r2SCAN+rVV10//rev-vdW-DF2 run on reaction Ru(tmm)(CO)3* → Ru(CH2C(CH)CH2)(CO)3* + H* on Al-terminated RuAl(100) precovered with 1.9 tmm per nm², 1.61 nm² cell, tmm: trimethylenemethane (remark: the same calculation in rev-vdW-DF2 missed its lab check on clean surfaces' barriers) finished: E_a from the adsorbed reactant = 1.37 eV